{"formula": "Ag6F12Se", "sg": "R-3", "xc": "DFT (r2SCAN)", "remark": "metallic, and in good metals electrons carry most of the heat", "B/G ratio": 6.52, "longitudinal wave velocity [km s⁻¹]": 3.64, "transverse elastic wave velocity v_t [km s⁻¹]": 1.30, "average sound velocity [km s⁻¹]": 1.48, "Debye temp. [K]": 178, "minimum lattice thermal conductivity κ_min [W/m-K]": 0.57}
{"formula": "CuRuY2", "sg": "P4/mmm", "xc": "DFT (r2SCAN)", "remark": "metallic, and in good metals electrons carry most of the heat", "B/G ratio": 2.32, "longitudinal wave velocity [km s⁻¹]": 4.50, "transverse elastic wave velocity v_t [km s⁻¹]": 2.36, "average sound velocity [km s⁻¹]": 2.63, "Debye temp. [K]": 288, "minimum lattice thermal conductivity κ_min [W/m-K]": 0.69}
{"formula": "C2H10CeCl3O3", "sg": "P-1", "xc": "r2SCAN+rVV10", "B/G ratio": 3.01, "longitudinal wave velocity [km s⁻¹]": 3.52, "transverse elastic wave velocity v_t [km s⁻¹]": 1.69, "average sound velocity [km s⁻¹]": 1.90, "Debye temp. [K]": 250, "minimum lattice thermal conductivity κ_min [W/m-K]": 0.75}
{"formula": "Ag3Ba4Te", "sg": "Pm", "xc": "DFT (r2SCAN)", "remark": "metallic, and in good metals electrons carry most of the heat", "B/G ratio": 2.31, "longitudinal wave velocity [km s⁻¹]": 2.60, "transverse elastic wave velocity v_t [km s⁻¹]": 1.36, "average sound velocity [km s⁻¹]": 1.52, "Debye temp. [K]": 135, "minimum lattice thermal conductivity κ_min [W/m-K]": 0.26}
{"formula": "N6Sc5Y", "sg": "C2/m", "xc": "DFT (r2SCAN)", "B/G ratio": 1.30, "longitudinal wave velocity [km s⁻¹]": 9.44, "transverse elastic wave velocity v_t [km s⁻¹]": 5.82, "average sound velocity [km s⁻¹]": 6.42, "Debye temp. [K]": 837, "minimum lattice thermal conductivity κ_min [W/m-K]": 2.2}
{"formula": "Ta5W4Ru", "sg": "P4/mmm", "xc": "DFT (r2SCAN)", "remark": "metallic, and in good metals electrons carry most of the heat", "B/G ratio": 2.82, "longitudinal wave velocity [km s⁻¹]": 4.71, "transverse elastic wave velocity v_t [km s⁻¹]": 2.31, "average sound velocity [km s⁻¹]": 2.60, "Debye temp. [K]": 303, "minimum lattice thermal conductivity κ_min [W/m-K]": 0.80}
{"formula": "Zr5TaRh6", "sg": "C2/m", "xc": "DFT (r2SCAN)", "remark": "metallic, and in good metals electrons carry most of the heat", "B/G ratio": 3.16, "longitudinal wave velocity [km s⁻¹]": 5.15, "transverse elastic wave velocity v_t [km s⁻¹]": 2.43, "average sound velocity [km s⁻¹]": 2.74, "Debye temp. [K]": 312, "minimum lattice thermal conductivity κ_min [W/m-K]": 0.82}
{"formula": "HfS5Tb2", "sg": "Pnma", "xc": "DFT (r2SCAN)", "B/G ratio": 1.84, "longitudinal wave velocity [km s⁻¹]": 4.89, "transverse elastic wave velocity v_t [km s⁻¹]": 2.74, "average sound velocity [km s⁻¹]": 3.05, "Debye temp. [K]": 333, "minimum lattice thermal conductivity κ_min [W/m-K]": 0.78}
{"formula": "Rh3Bi", "sg": "Pm-3m", "xc": "DFT (r2SCAN)", "remark": "metallic, and in good metals electrons carry most of the heat", "B/G ratio": 2.13, "longitudinal wave velocity [km s⁻¹]": 4.93, "transverse elastic wave velocity v_t [km s⁻¹]": 2.65, "average sound velocity [km s⁻¹]": 2.96, "Debye temp. [K]": 349, "minimum lattice thermal conductivity κ_min [W/m-K]": 0.90}
{"formula": "Fe5Pd6Pt", "sg": "Immm", "xc": "DFT (r2SCAN)", "remark": "metallic, and in good metals electrons carry most of the heat", "B/G ratio": 2.69, "longitudinal wave velocity [km s⁻¹]": 5.01, "transverse elastic wave velocity v_t [km s⁻¹]": 2.50, "average sound velocity [km s⁻¹]": 2.80, "Debye temp. [K]": 346, "minimum lattice thermal conductivity κ_min [W/m-K]": 0.96}
{"formula": "MgBi2", "sg": "C2/m", "xc": "r2SCAN+rVV10", "remark": "metallic, and in good metals electrons carry most of the heat", "B/G ratio": 3.20, "longitudinal wave velocity [km s⁻¹]": 2.45, "transverse elastic wave velocity v_t [km s⁻¹]": 1.15, "average sound velocity [km s⁻¹]": 1.29, "Debye temp. [K]": 125, "minimum lattice thermal conductivity κ_min [W/m-K]": 0.28}
{"formula": "Cr4GeSe8", "sg": "F-43m", "xc": "DFT (r2SCAN)", "remark": "metallic, and in good metals electrons carry most of the heat", "B/G ratio": 1.96, "longitudinal wave velocity [km s⁻¹]": 4.15, "transverse elastic wave velocity v_t [km s⁻¹]": 2.29, "average sound velocity [km s⁻¹]": 2.55, "Debye temp. [K]": 270, "minimum lattice thermal conductivity κ_min [W/m-K]": 0.61}
{"formula": "Ni10P3Sn5", "sg": "P-1", "xc": "DFT (r2SCAN)", "remark": "metallic, and in good metals electrons carry most of the heat", "B/G ratio": 2.29, "longitudinal wave velocity [km s⁻¹]": 5.23, "transverse elastic wave velocity v_t [km s⁻¹]": 2.75, "average sound velocity [km s⁻¹]": 3.07, "Debye temp. [K]": 377, "minimum lattice thermal conductivity κ_min [W/m-K]": 1.0}
{"formula": "Cu2ScZn4", "sg": "I4/mmm", "xc": "DFT (r2SCAN)", "remark": "metallic, and in good metals electrons carry most of the heat", "B/G ratio": 2.12, "longitudinal wave velocity [km s⁻¹]": 5.03, "transverse elastic wave velocity v_t [km s⁻¹]": 2.71, "average sound velocity [km s⁻¹]": 3.02, "Debye temp. [K]": 371, "minimum lattice thermal conductivity κ_min [W/m-K]": 0.99}
{"formula": "AlF5In2", "sg": "C2/c", "xc": "r2SCAN+rVV10", "B/G ratio": 1.65, "longitudinal wave velocity [km s⁻¹]": 3.11, "transverse elastic wave velocity v_t [km s⁻¹]": 1.80, "average sound velocity [km s⁻¹]": 2.00, "Debye temp. [K]": 242, "minimum lattice thermal conductivity κ_min [W/m-K]": 0.62}
{"formula": "NiIr2InB", "sg": "P4/mmm", "xc": "DFT (r2SCAN)", "remark": "metallic, and in good metals electrons carry most of the heat", "B/G ratio": 2.83, "longitudinal wave velocity [km s⁻¹]": 4.90, "transverse elastic wave velocity v_t [km s⁻¹]": 2.40, "average sound velocity [km s⁻¹]": 2.70, "Debye temp. [K]": 338, "minimum lattice thermal conductivity κ_min [W/m-K]": 0.96}